DFT results

Within DFT (PBEsol), iridium-site palladium (14-fold site) in tetragonal Mg2Ir5ZnB2 (magnesium iridium zinc boride) (P4/mbm, tetragonal) (1/20 substitution) is found to have an electronic DOS in a window of about ±0.4 eV centered on the Fermi energy of 0.361 states/eV per atom.

Within r2SCAN+D3(BJ), a neutral nitrogen vacancy defect (next to 2 Hf and 4 Zr) in monoclinic Hf2Zr5NbN8 (hafnium zirconium niobium nitride) (P2/m, monoclinic) (32-atom simulation cell) is found to have an electronic DOS in a window of about ±0.4 eV centered on the Fermi energy of 0.325 states/eV per atom.

Within r2SCAN+SOC, silicon-site indium (site 5 of 5) in trigonal PtNi3Si5 (platinum nickel silicide) (P3m1, trigonal) (1/20 substitution) is found to have an electronic DOS in a window of about ±0.4 eV centered on the Fermi energy of 0.287 states/eV per atom.

Within r2SCAN meta-GGA, a neutral Ti-on-Al antisite in TiAlN (I-4m2) (30-atom cell) (remark: doubtful: the average over energy may be far from the value at the Fermi level itself, and can even change the other way) is found to have an electronic DOS in a window of about ±0.4 eV centered on the Fermi energy of 0.491 states/eV per atom.